Calculated properties

Compound; Space group; Case; Method; Remark; Result
VPt(100) slab; P4/mmm; a half-occupied layer of Pt termination above V; r2SCAN; -; local moment on the vanadium atoms nearest the surface 1.61 μB
SrLa3O4Se3(010) slab; Amm2; SrLa3O4Se3 termination above SrLa3O4Se3; r2SCAN; -; average surface stress (fxx + fyy)/2 (positive in tension) -0.6 N/m
Ca3Rh8B6; Fmmm; dilute limit of Cu doping; r2SCAN; "it replaces Rh; with a chemical potential of -0.71 eV for the replaced atom"; enthalpy of dissolution of the solute from its elemental form 0.77 eV
Ta3W(110) slab; Cmcm; TaW termination above 2 Ta; r2SCAN; -; surface energy 3.21 J/m^2
ErMn2Si2(101) slab; I4/mmm; Mn termination above Si and, on the other side, Er termination above Mn; r2SCAN; -; "γ_avg 2.00 J/m^2; average isotropic surface stress (positive = tensile) -0.6 N/m"
Ni0.25Fe0.75CO3; R-3c; random solid solution; r2SCAN+U; -; ΔHf -1.58 eV atom⁻¹
nine-layer rhombohedral BaRuO3(10-14) slab; -; a half-occupied layer of O termination above Ru, from the bulk band edges; HSE06; -; E_vac − E_VBM 5.00 eV
triclinic CaSi2O5; -; substitutional P impurity at the Si site, 2i site, fractional coordinates 0.37, 0.3, 0.93, growth regime where this defect forms most readily; r2SCAN with HSE06 band edges; -; E_form (EF at midgap) 0.86 eV
baddeleyite-type HfO2; -; defect pair of a substitutional Al impurity at the Hf site and a substitutional F impurity at the O site; HSE06; -; "total magnetisation (charge state +1) 1 μB; total magnetisation (charge state 0) 0 μB"
AgZnPO4; P2_1; Ag self-interstitial; DD-RSH-CAM; -; "trap level Et − Ev (+/-) 5.01 eV; trap depth Ec − Et (+/-) 1.16 eV"
ZrNb3(PO4)6(10-14) slab; R3; O termination above 3 O, from the bulk band edges; r2SCAN; -; E_vac − E_VBM 6.41 eV
AgIn(SO4)2; C2/m; Ag self-interstitial, in the growth environment that most promotes this defect; r2SCAN with HSE06 band edges; -; "defect formation energy ΔHD,q (q = +1, EF = EV) -0.73 eV; defect formation energy ΔHD,q (q = -1, EF = EV) 5.33 eV"
Zn2GeAs4(001) slab; Pnma; 2 As termination above 2 Zn, from the bulk band edges; HSE06; -; E_vac − E_CBM 4.12 eV
4H-SiC; -; defect pair of a substitutional B impurity at the C site and a substitutional B impurity at the C site; HSE06; -; "binding energy Eb for Fermi energy at the valence band edge (> 0 is attractive) 0.84 eV; binding energy Eb for Fermi energy at mid-gap (> 0 is attractive) -0.46 eV; binding energy Eb for Fermi energy at the conduction band edge (> 0 is attractive) -0.47 eV; binding energy Eb for neutral defects (> 0 is attractive) 1.01 eV"
ordered Ge0.4375Si0.5625; Pm; substitutional In impurity at the Ge site, 1a position (0.63, 0, 0.63), optimal growth conditions for forming this defect; r2SCAN with HSE06 band edges; -; E_form (EF at midgap) 0.82 eV
MgAl2O4; P3m1; (11-20) surface, ending in half a plane of AlO2 over MgAlO2; r2SCAN; -; "offset of occupied surface levels above the VB edge 0.84 eV; empty surface state depth below EC 1.17 eV; average surface stress (fxx + fyy)/2 (positive in tension) -0.2 N/m"
CuIn3P2Te2; P-4m2; O on P's site; r2SCAN+rVV10 with HSE06 band edges; further charges may be stable; "number of unpaired electrons in the 0 charge state 1; number of unpaired electrons in the -1 charge state 0.00"
BaPtSi(111) slab; P2_13; Pt termination above 3 Si and, on the other side, Ba termination above Si; r2SCAN; -; "γ_avg 1.06 J/m^2; average isotropic surface stress (positive = tensile) 0.1 N/m"
zincblende Ge0.5Si0.5(111) slab; -; Ge termination above Si, from the bulk band edges; r2SCAN; -; E_vac − E_CBM 4.24 eV
BaCuGa2; Cmcm; -; r2SCAN; -; ΔHf -0.41 eV atom⁻¹
Cu3P4S3Br3; Pnma; substitutional Se impurity at the Br site, 8d site (0.2, 0.05, 0.84); HSE06; -; "acceptor ionization energy (0/-) 1.22 eV; trap depth Ec − Et (0/-) 1.49 eV"
c-BN; -; defect pair of a substitutional O impurity at the N site and a substitutional Si impurity at the B site; HSE06; -; "binding energy Eb for O_{N}⁺ + Si_{B}⁺ → (O_{N}–Si_{B})²⁺ (> 0 is attractive) -0.93 eV; binding energy Eb for O_{N}⁻ + Si_{B}⁺ → (O_{N}–Si_{B})⁰ (> 0 is attractive) 2.02 eV"
Fe2PdBr6Cl2; P-3; -; HSE06; -; calculated Eg (monolayer) 2.13 eV
orthorhombic MnCoSi; Pnma; (100) surface, ending in Mn over Co; r2SCAN; -; vacuum work function 3.87 eV